With HISS+SOC, we obtain for Al₂BaSi₂ (#164) a DOS within ~0.2 eV of E_F of 0.041 states/eV per atom.
Calculations on NiTiGe (#189) (lattice parameters set to TiPdGe values) with HSE06 hybrid DFT yield a DOS within ~0.2 eV of E_F of 0.289 states/eV per atom.
Calculations on Ti4CN2 (I4/mmm) (on the lattice of Hf4CN2) with rev-vdW-DF2 yield a DOS within ~0.2 eV of E_F of 0.749 states/eV per atom.
Calculations on L12 Ir₃Ta (#221) (pressurized to 6 GPa) with DFT-LDA yield a DOS within ~0.2 eV of E_F of 0.350 states/eV per atom and an average band velocity magnitude at E_F of 6.393 10⁵ m/s.
Calculations on InBiAu₂Cu (#156) with DFT-LDA yield a DOS within ~0.2 eV of E_F of 0.342 states/eV per atom.
With DFT-LDA, we obtain for TiZrHfSe₆ (#156) a DOS within ~0.2 eV of E_F of 0.175 states/eV per atom.
With GW (G₀W₀@PBE), we obtain for rocksalt hafnium(IV) carbide (#225) (biaxial ε_∥ = +3%, (111) plane) a DOS within ~0.2 eV of E_F of 0.135 states/eV per atom.
With GGA-PBEsol, we obtain for ZrHfGe2Sb2 (P4mm) a DOS within ~0.2 eV of E_F of 0.338 states/eV per atom, a polycrystalline shear modulus in the Voigt-Reuss-Hill approximation of 84.04 GPa, a Young's modulus (Voigt–Reuss–Hill average) of 201.2 GPa, a C11 of 193.5 GPa, a C12 of 70.54 GPa and a C13 of 61.45 GPa.
With HSE06 hybrid DFT, we obtain for AuTi₂Hf (#123) (lattice parameters set to HfZr₂Au values) a DOS within ~0.2 eV of E_F of 0.494 states/eV per atom and an average band velocity magnitude at E_F of 2.751 10⁵ m/s.
Calculations on Fe₃VZr₂ (#166) (pressurized to 8 GPa) with GGA-PBEsol yield a DOS within ~0.2 eV of E_F of 0.954 states/eV per atom, a spin polarization ratio near the Fermi energy of -23.13 % and a maximum site-projected spin moment of 0.742 Bohr magnetons.
Calculations on ordered Sr₀.₅Ca₀.₅Br (#166) (-1.5% uniaxial deformation along [1-100]) with HSE06 hybrid DFT yield a DOS within ~0.2 eV of E_F of 0.313 states/eV per atom, an average band velocity magnitude at E_F of 4.556 10⁵ m/s, a strain-induced change in total energy of 0.586 meV per atom and a uniaxial normal stress (compression negative) of -0.266 GPa.
With vdW-DF-cx, we obtain for MoV (#65) a DOS within ~0.2 eV of E_F of 0.868 states/eV per atom and an average band velocity magnitude at E_F of 5.248 10⁵ m/s.
With HISS+SOC, we obtain for Ba₂Sb (#225) (lattice parameters set to Ba₂As values) a DOS within ~0.2 eV of E_F of 0.449 states/eV per atom and an average band velocity magnitude at E_F of 4.998 10⁵ m/s.
With GGA-PBEsol, we obtain for AgAuSc₂ (#123) a DOS within ~0.2 eV of E_F of 0.803 states/eV per atom, an average band velocity magnitude at E_F of 4.181 10⁵ m/s, a polycrystalline shear modulus in the Voigt-Reuss-Hill approximation of 38.39 GPa, a Young's modulus (Voigt–Reuss–Hill average) of 102.5 GPa, a C11 of 140.1 GPa and a C12 of 86.45 GPa.
Calculations on CuAuAg₂ (#123) with OFR2 yield a DOS within ~0.2 eV of E_F of 0.269 states/eV per atom and an average band velocity magnitude at E_F of 9.977 10⁵ m/s.
With r2SCAN+D3(BJ), we obtain for Zr₃S₅Te (#156) a DOS within ~0.2 eV of E_F of 0.199 states/eV per atom.